Simulation summary

| formula | symmetry | theory | surface energy per unit area [J/m^2] |
|---|---|---|---|
| (213̄0) C₂K₂Pt surface | P3̄m1, #164 | r2SCAN | 0.4 |